DFT results

compound  system  method  remark  ground-state q_Bader(Co) [e]  final-state Bader charge of Co, including the core-hole charge [e]  Bader electrons gained by the adsorbate upon core-hole creation (overestimates the charge transfer)
Si-terminated bare CoSi₂(111) surface (outermost trilayer Si-Co-Si)  Co atom (in C4CoO4; bonded to 4 C, and to Si of the surface; Co-C 1.75 to 2.02 Å, Co-surface Si 2.28 Å) of reacted Co2(CO)8 (split into 2 × C4CoO4 (on Co and Si)), adsorbate coverage of 0.91 per nm²  r2SCAN on r2SCAN+rVV10 geometries  other products may be lower  0.38  0.29  0.80